Computed values

At the DFT-LDA level, zinc blende gallium phosphide shows an ε(0) of 12.5. In experiments on it, the static permittivity is 11.1 (cubic).
According to r²SCAN, Li2ClBr (space group P3m1) (+1% (0001) biaxial strain) has an ε(0) of 4.7.
At the PBE+D3(BJ) level, AgInCl4 (space group C2/m) shows an ε(0) of 7.2.
At the GGA-PBEsol level, In2GaAlO6 (space group Cm) shows an ε(0) of 14.0.
According to GGA-PBEsol, zinc metasilicate (ZnSiO3) (space group Pnma) has an ε(0) of 19.6.
According to GGA-PBEsol, ceria (CeO2) (space group Fm-3m) (+2% (111) biaxial strain) has an ε(0) of 29.8. As measured, unstrained CeO2 (Fm-3m) has a static permittivity of 21.2 (293 K, at 0.5 to 1.5 MHz).
According to GGA-PBEsol, ScGaN2 (space group P3m1) (+4.5% biaxial strain in the (11-20) plane) has an ε(0) of 14.0.
At the GGA-PBE level, alpha-cristobalite silica shows an ε(0) of 4.0. Experimentally, it has a static permittivity of 3.81 (cristobalite, ceramic, microwave frequency).
According to GGA-PBEsol, lithium oxychloride (Li3OCl) (space group Pm-3m) has an ε(0) of 15.2.
According to GGA-PBEsol, ScInAl2O6 (space group R3) has an ε(0) of 14.2.
At the r²SCAN level, ScInN2 (space group R-3m) (pressurized to 8 GPa) shows an ε(0) of 33.5.
At the GGA-PBE level, wurtzite magnesium telluride (-1.5% (10-10) biaxial strain) shows an ε(0) of 7.9. Experiment gives unstrained MgTe (β, wurtzite, P63mc) a static permittivity of 6.1.
At the GGA-PBE level, rock-salt CaS (space group Fm-3m) (-0.75% biaxial strain in the (001) plane) shows an ε(0) of 12.0. Experiment gives unstrained CaS (Fm-3m) a static permittivity of 9.3.
At the GGA-PBEsol level, rock salt barium sulfide (space group Fm-3m) (-1% strain applied along the [001] axis) shows an ε(0) of 14.4. As measured, unstrained BaS (Fm-3m) has a static permittivity of 11.3.
According to GGA-PBEsol, HZO (HfZrO4) (space group Cmmm) (-3% (001) biaxial strain) has an ε(0) of 30.9. In experiments on Hf0.5Zr0.5O2 (alloy, Pca21), the static permittivity is 36 (10 nm film, 1 kHz, zero bias, oxygen-rich (10 s ozone dose), ferroelectric, small-signal capacitance).
At the GGA-PBEsol level, Hf3TiO8 (space group P-43m) shows an ε(0) of 30.5.